When MoO2Cl2 adsorbed on a full inhibitor layer of butyl(dimethylamino)dimethylsilane (bound by SiMe2(nBu)(NMe2) + H* → SiC6H15* + C2H7N; 2.1 per nm²), less one molecule per cell, on amorphous SiO2 with 4.1 OH per nm² (1.45 nm² cell) is calculated with transition-state theory on optB88-vdW//r²SCAN+rVV10 (remark: not checked against measurements; one patch of a glass that a learned potential made; the slab has a lower form; with estimated vibrations), the Arrhenius activation energy of molecular desorption (400 °C) is 0.60 eV, the log10 of the rate constant of molecular desorption in s⁻¹ (250 °C) is 10.6, the log10 of the rate constant of molecular desorption in s⁻¹ (400 °C) is 12.0 and the log10 of the rate constant of molecular desorption in s⁻¹ (550 °C) is 12.8.